First-principles data

At the DD-r2SCAN level, an oxygen divacancy (VO–VO) in monoclinic gallium oxide (3-fold Ga-coordinated O site (mean distance 1.91 Å) and 3-fold Ga-coordinated O site (mean distance 1.87 Å), total magnetic moment 0 μB for q = +2 and 1 μB for q = +1) (remark: one charge is never the lowest (negative U); the host also self-traps holes; such values missed their lab check) shows a vertical transition energy for radiative hole capture, initial charge state +1 of 2.85 eV.
At the RPBE//rev-vdW-DF2 level, surface decomposition of SiCl₂I₂* to SiCl₂I* + I* on the Si termination of tetragonal-phase WSi₂(112) (remark: not checked against measurements; an adsorbate has partly split) shows a ΔEr (each adsorbed species calculated separately) of -0.91 eV.
According to r2SCAN+rVV10, the band of the C-H stretch of CH3 bonded to N (the 2nd highest in wavenumber of 3 such; 3 modes per cell) at the reacting site after the step N-H* + SiMe2(NMe2)2 → N-SiMe(NMe2)2* + CH4 on β-Si₃N₄(0001) covered with NH₂ (6.0 nm⁻²) and NH (6.0 nm⁻²) (lateral cell size 1.5 nm²) (remark: not checked against measurements; the product may have lower forms) has an infrared intensity I⊥ (per cell, field perpendicular to the surface plane) of 20 km/mol.
According to r2SCAN meta-GGA, an O atom (bonded to 2 In and 1 Ga; 3.77 Å from the defect) at an O vacancy holding one H (charge +1; as H on metal; the missing O was bonded to 1 In, 1 Ga and 1 Zn; nearest metals Ga at 2.0 Å, In at 2.3 Å, Zn at 2.5 Å, Ga at 2.8 Å and Ga at 3.2 Å) in amorphous InGaZnO₄ (a-InGaZnO₄) (remark: such values missed their lab check; a learned potential made the glass; the sign means little, as η is near 1) has a ¹⁷O C_Q of -4.67 MHz and an EFG tensor asymmetry of 0.92.
According to r2SCAN meta-GGA, a Zn atom (neighbours O at 1.96, 1.96 and 1.98 Å; H at 1.65 Å; nearest metal Ga at 3.03 Å; 1.65 Å from the defect) at an O vacancy holding one H (charge -1; as H on metal; the missing O was bonded to 1 In, 1 Ga and 1 Zn; nearest metals Ga at 1.4 Å, In at 1.8 Å, Zn at 2.2 Å, In at 3.2 Å and Zn at 3.3 Å) in amorphous 4:2:3 indium-gallium-zinc oxide (remark: not checked against measurements; a learned potential made the glass; it may ionize in a larger cell; metals trap two of the electrons, and in HSE06 such forms are almost never as stable as charge +1; without the cell's charged background, about 0.2 eV higher per unit of positive charge; with the core hole its sign may differ) has a Zn 1s XPS binding energy shift (initial-state approximation) referenced to the mean of all Zn sites in the defect-free film of 0.14 eV and an initial-state Zn 1s core-level shift (CLS) from the same atom's binding energy in the pristine structure of 0.53 eV.
According to r2SCAN+rVV10, MoO2Cl2 adsorbed on a full inhibitor layer of (diethylamino)trimethylsilane (bound by SiMe3(NEt2) + H* → SiC3H9* + C4H11N; 2.8 per nm²), less one molecule per cell, on amorphous SiO₂ surface with an OH density of 4.1 nm⁻² (lateral cell area: 1.45 nm²) (remark: not checked against measurements; one patch of a glass that a learned potential made; the slab has a lower form) has an adsorption energy for molecular (undissociated) adsorption, negative if favourable of -0.56 eV.
According to r2SCAN meta-GGA, Sn solute atom at a CSL interface of Cu(111) and Ti(0001) (energetically preferred site, coverage of one solute per 0.66 nm², surface cells matched 4:3, misorientation 30°, Ti in-plane strains -0.6% and -0.6%) (remark: an idealized interface, with no sites tried inside the Ti) has a smallest Sn-Cu spacing around the Sn solute of 2.52 Å, a smallest Sn-Ti spacing around the Sn solute of 2.72 Å, an atomic magnetic moment of the Sn solute, Hirshfeld partitioning of 0.00 μ_B and a Voronoi polyhedral volume of the Sn solute atom of 14.0 Å^3.
According to LAK on r2SCAN geometries, a Zn atom (bonded to 4 O; 3.95 Å from the defect) at an O vacancy (charge 0; the missing O was bonded to 1 In and 3 Zn; nearest metals Zn at 1.7 Å, Zn at 1.9 Å, In at 2.2 Å, Zn at 2.4 Å and Zn at 3.1 Å) in amorphous In-Zn oxide (In:Zn = 1:3) (remark: such values missed their lab check; a learned potential made the glass; it may ionize in a larger cell) has a zinc-67 quadrupolar coupling C_Q of 20.4 MHz.
At the scalar-relativistic MP2 level, the isolated neutral Fe–Ir diatomic system (lowest electronic state found, relative to the separated-atom limit) (remark: not checked against measurements; lacks spin-orbit coupling, which matters here; less sure, as one determinant describes the pair poorly) shows an interaction energy at a separation of 2 Å of -1.588 eV.
At the ωB97M-V/SMD//B3LYP-D4 with 12 explicit outer waters level, the ligand exchange [Ca(H₂O)₈]²⁺ + C₆H₄O₂²⁻ ⇄ [Ca(C₆H₄O₂)(H₂O)₆]⁰ + 2 H₂O in aqueous medium (ligand, in any protonation state: catecholate) (remark: this method missed its lab check; the method's mean absolute error on like measurements is 1.8 log units) shows a log K for binding at 25 °C of 6.8 and a standard free energy of reaction (ΔG°_r, 25 °C) of -38.9 kJ mol⁻¹.
According to HSE06 hybrid DFT, single Sn adatom on a freestanding 1T-SnS₂ monolayer (remark: such sites, shapes and spins missed their lab check) has a net spin magnetic moment (q = +2) of 0.0 μ_B, a net spin magnetic moment (q = +1) of 1 μ_B and a net spin magnetic moment (q = 0) of 0.0 μ_B.
At the B3LYP-D4/C-PCM with no outer waters level, [Cu(C₂H₃O₂)₂(H₂O)₃] in water (square pyramidal, doublet, ligand bound by 2 carboxyl O; ligand, in any protonation state: acetate) shows a maximum harmonic vibrational wavenumber of 3839 cm⁻¹.
At the LAK + defect scattering theory level, Ir on W's site in W (Im-3m) shows a Δρ0/c in the dilute limit of 10.2 μΩ cm per at.%.
According to DD-PBE0, a V_O+2H complex in a-InGaZnO (In:Ga:Zn = 1:3:6) (site mean) (remark: a learned potential made the glass; not checked against measurements) has an energy change per H on filling the vacancy from H₂ gas (negative if energy is released), charge state 0 when empty and 0 when filled, EF = EC of 0.02 eV and an energy change per H on filling the vacancy from H₂ gas (negative if energy is released), charge state +2 when empty and 0 when filled, EF = EC of -0.65 eV.
At the transition-state theory on ωB97M(2)//PBE0-D3(BJ) level, the gas-phase reaction Si2H6 + H2O → SiH2(SiH3)(OH) + H2 (remark: not checked against measurements; the barrier from the reactants' complex may be much higher) shows a common logarithm of the pseudo-unimolecular rate constant in s⁻¹ at 200 °C with the co-reactant at 100 Pa of -14.2, a common logarithm of the pseudo-unimolecular rate constant in s⁻¹ at 300 °C with the co-reactant at 100 Pa of -11.2 and a common logarithm of the pseudo-unimolecular rate constant in s⁻¹ at 400 °C with the co-reactant at 100 Pa of -9.0.
According to HSE06 hybrid DFT, the nickel interstitial (Niᵢ) in AlSb (aluminum antimonide) (zero net charge) has a Ni self-force constant along the softest principal axis of 1.4 eV/Å², an on-site force constant of Ni along the intermediate principal axis of 3.8 eV/Å² and a largest eigenvalue of the on-site force-constant matrix of Ni of 3.8 eV/Å².